- Cp adsorbed on Al/Sc-terminated Al3Sc(111): rev-vdW-DF2 total net Bader charge summed over the adsorbate atoms -0.59 e, adsorption-induced work function shift Δφ for a surface area of 1.16 nm² per adsorbate -0.31 eV, wavenumber of the stiffest harmonic adsorbate mode 3134 cm⁻¹
- isomerization of cyclic CCCHCHCH(ads) to CCHCHCHC(ads) over Al/Co-terminated CoAl (110): rev-vdW-DF2 (remark: this method missed its lab check) energy barrier for the surface reaction from the adsorbed initial state 0.49 eV
- elementary step CH<sub>2</sub>CH* → CH<sub>2</sub>C* + H* at the Ni/Si-terminated (111) surface of NiSi: harmonic transition-state theory on r²SCAN+rVV10//rev-vdW-DF2 (remark: the same calculation in rev-vdW-DF2 missed its lab check on barriers) log10 of the forward rate constant in s⁻¹ at 200 °C -7.5, log10 of the forward rate constant in s⁻¹ at 300 °C -3.8, log10 of the forward rate constant in s⁻¹ at 400 °C -1.2, log10(k<sub>rev</sub>/s⁻¹) at 300 °C, per site at unit coverages -1.6
- polar orthorhombic ZrO<sub>2</sub> (space group Pca2₁), (011) epitaxial film, in-plane biaxial strain -1%: r²SCAN+rVV10 mean Born charge of zirconium 5.38 e, mean Born charge of oxygen -2.69 e
- dissociative electron attachment to gas-phase TeOF<sub>2</sub> yielding TeOF⁻ + F: ωB97M-V//ωB97X-D3(BJ) (remark: not checked against measurements) thermodynamic threshold energy at 0 K 2.08 eV
- AlH(CH3)F adsorbed on Al-terminated RuAl(100): rev-vdW-DF2 (remark: this method missed its lab check on binding energies) harmonic Gibbs free energy of adsorption at 10 Pa and 200 °C -0.93 eV, harmonic Gibbs free energy of adsorption at 10 Pa and 300 °C -0.65 eV, harmonic Gibbs free energy of adsorption at 10 Pa and 400 °C -0.37 eV
- gaseous Zr(MeCp)2(OMe), name: methoxobis(methylcyclopentadienyl)zirconium: PBE0-D3(BJ)//ωB97X-D3(BJ) (remark: not checked against measurements; more diffuse functions might bind the anion more) adiabatic electron affinity (EA_a) 0.06 eV, vertical electron detachment energy of the anion 0.15 eV
- 8-formula-unit SrTiO<sub>3</sub> perovskite supercell with 2 La substituted for Sr and 2 Sc for Ti, one quasi-random cell, stress-free, space group Cc: r²SCAN+rVV10 (remark: not checked against measurements) CN_eff(Sr) 10.1, maximum deviation of strontium from its ideal crystallographic position 0.11 Å, average Ti–ligand bond length 1.948 Å, shortest Ti bond length 1.885 Å, CN_eff(Ti) 5.7, maximum deviation of titanium from its ideal crystallographic position 0.13 Å
- EI fragmentation CF<sub>3</sub>COOH + e⁻ → [OH]⁺ + CF<sub>3</sub>CO + 2e⁻ (gas phase), parent molecule: trifluoroacetic acid: PBE0-D3(BJ)//ωB97X-D3(BJ) thermodynamic threshold energy at 0 K 17.59 eV
- CH<sub>3</sub>CH<sub>2</sub>OH* + Cl* → CH<sub>3</sub>CH<sub>2</sub>O* + HCl* step on the (0001) surface of Co: optB88-vdW//rev-vdW-DF2 (remark: not checked against measurements) reaction energy with each species adsorbed separately 0.95 eV
- Ca + Pt system (two neutral atoms in free space), lowest-energy state found, separate α and β spatial orbitals: scalar-relativistic r²SCAN expectation value of the S² operator with the atoms 0.7 Å apart 0.00, expectation value of the S² operator with the atoms 0.8 Å apart 0.00, expectation value of the S² operator with the atoms 0.9 Å apart 0.00, expectation value of the S² operator with the atoms 1 Å apart 0.00, expectation value of the S² operator with the atoms 1.1 Å apart 0.00, expectation value of the S² operator with the atoms 1.2 Å apart 0.00
- CHC(ads) on Ru(0001), slab area 1.02 × 10⁻¹⁴ cm² per cell: RPBE//rev-vdW-DF2 (remark: at best metastable in rev-vdW-DF2) mean energy of formation per adsorbate from CH<sub>4</sub>(g) and H<sub>2</sub>(g) at 9.8 per nm² 3.96 eV
- α-AlF<sub>3</sub>(01-12) with one extra AlF<sub>3</sub> formula unit, reaction AlCl2* + F* + HCl(g) → AlCl3* + HF(g) at the added Al atom (originally bonded to 5 F), periodic surface cell, 1.92 nm² in area: HSE06-D3(BJ)//r²SCAN+rVV10 (remark: not checked against measurements; a state may be metastable) energy change on ligand uptake 0.37 eV
- a-In–Ga–Zn–O with cation ratio In:Ga:Zn = 4:2:3, O atom (bonded to 2 In and 2 Ga; 2.90 Å from the defect) at interstitial H (charge +1; as a hydroxyl; nearest metals Zn at 2.2 Å, Zn at 2.6 Å, In at 2.6 Å, In at 2.7 Å and In at 2.8 Å): HSE06 on r²SCAN geometries (remark: such values missed their lab check; a learned potential made the glass) oxygen-17 quadrupolar coupling C_Q 3.90 MHz
- W [Im-3m], H atoms randomly occupying interstitial sites, 12.0 defects per 100 lattice sites, static lattice, directionally averaged: LDA + Kubo-Greenwood on PBEsol geometries (remark: not checked against measurements) electrical resistivity in the T → 0 limit 8.6 μΩ·cm, specific residual resistivity of the defects ρ<sub>0</sub>/c 0.72 μΩ cm per % of sites
- Mo2N [I41/amd], Co migration by the interstitial mechanism: PBEsol on r²SCAN geometries (remark: not checked against measurements; the host's order may not be its lowest; the perfect host can distort, which makes this less sure; a lower, rearranged form of the interstitial may be missing) migration barrier in all three dimensions 1.83 eV, solution energy at the highest saddle point, relative to bulk Co 4.34 eV